Simulation summary

crystal & symmetry & system & theory & calculated minimum direct energy gap [eV] & measured \\
\hline
wurtzite CdS & - & (11-20) plane strained biaxially by +1.2% & rSCAN & 1.397 & unstrained CdS (wurtzite, P63mc): band gap 2.5 eV \\
post-perovskite Ga2O3 & - & - & DFT (PBEsol) & 1.529 & Ga2O3 (β, C2/m): smallest direct gap 4.9 eV (ARPES) \\
LuGa2AlO6 & R3 & - & DFT (PBE) & 3.706 & - \\
MgSnTa2O8 & Amm2 & (010) plane strained biaxially by -1% & r²SCAN0 & 4.763 & - \\